First-principles data

When ZnSe(001) contacted by Lu3Si5 is calculated with r²SCAN with HSE06 band edges (remark: this method failed a lab check: a barrier's change between two contacts on one III–V crystal; this method failed a lab check: a barrier's change between two nitrides or other such compounds on Si or Ge), the electron barrier height is 0.96 eV and the hole barrier height is 1.33 eV. When Al0.9Nb0.1O1.6 in contact with 4H-SiC is calculated with r²SCAN with hybrid band edges (remark: a learned potential made the glass; this method failed a lab check: barrier for electrons), the conduction-band offset ΔEc (barrier for electrons) is 0.729 eV. We ran r²SCAN with HSE06 band edges on O-terminated diamond(001) contacted by ScAl3 (remark: this method failed its lab check) and found that its electron barrier height is 3.10 eV and its hole barrier height is 2.20 eV. When LaB6 on 6H-SiC(000-1) is calculated with r²SCAN with HSE06 band edges (remark: this method failed its lab check), the electron barrier height is 2.48 eV and the hole barrier height is 0.42 eV. We ran r²SCAN+rVV10 with HSE06 band edges on C2/m Ni3Sn4(001) on Fm-3m AgCl(100) (remark: this method failed a lab check: a barrier's change between two metals on one substrate) and found that its electron barrier height is 1.12 eV and its hole barrier height is 1.24 eV. When Cmcm TaB(010) on F-43m ZnTe(110) is calculated with r²SCAN+rVV10 with HSE06 band edges (remark: this method failed a lab check: a barrier's change between two metals on one substrate), the electron barrier height is 1.02 eV and the hole barrier height is 1.02 eV. We ran r²SCAN with HSE06 band edges on AlN(0001) contacted by ErGa2 (remark: this method failed its lab check; 4f levels left out) and found that its electron barrier height is 2.35 eV and its hole barrier height is 3.26 eV. When Ni(111) on Ca-ended CaZrO3(010) (orthorhombic perovskite structure) is calculated with r²SCAN+rVV10 with HSE06 band edges, the electron barrier height is 2.29 eV.